r²SCAN+rVV10 run on Pt3Rh6Se16 (platinum rhodium selenide) (P-1) finished: volume = 19.7 Å³/atom
DFT (r2SCAN) run on Gd3MgAlSi3O10N2 (I41/a) finished: volume = 11.1 Å³/atom
DFT (r2SCAN) run on Rb2Zn2HfS5 (rubidium zinc hafnium sulfide) (Cmcm) finished: bulk modulus = 35 GPa
r²SCAN+rVV10 run on Ta4WMo2As2 (tantalum tungsten molybdenum arsenide) (I4/mmm) finished: density = 13.73 g/cm³, energy above competing phases = 96 meV/atom, cohesive energy = 6.91 eV/atom, states at Fermi level = 0.42 per eV per atom
DFT (r2SCAN) run on Th-Co-Ir compound Th4Co17Ir3 (P-62m) finished: bulk modulus = 165 GPa
G0W0 from r²SCAN (with r²SCAN's spin-orbit coupling added) run on Cs2O2 (Immm) finished: theoretical least direct gap by G0W0 with spin-orbit coupling = 4.00 eV, theoretical excess of the least direct gap over the band gap by G0W0 with spin-orbit coupling = 0.05 eV
DFT (r2SCAN) run on Hf4AuH4 (hafnium gold hydride) (P-4m2), no spin finished: density = 13.22 g/cm³, cohesive energy = 4.76 eV/atom, states at Fermi level = 0.382 per eV per atom
DFT (r2SCAN) run on UCrC2 (uranium chromium carbide) (Pnma) finished: net magnetic moment = 0.00 μB/atom
DFT (r2SCAN) run on Sc-Ni-Ru compound Sc2NiRu (Fm-3m) finished: shear modulus = 64 GPa, Young's modulus = 165 GPa
DFT (r2SCAN) run on Ho-Pt-Tl compound Ho4PtTl (F-43m) finished: density = 11.14 g/cm³, energy above competing phases = -3 meV/atom, states at Fermi level = 0.82 per eV per atom
DFT (r2SCAN) run on TiSiSe (P4/nmm) finished: formation energy = -0.94 eV/atom
DFT (r2SCAN) run on Y3HfN4 (yttrium hafnium nitride) (Cmmm) finished: net magnetic moment = 0.00 μB/atom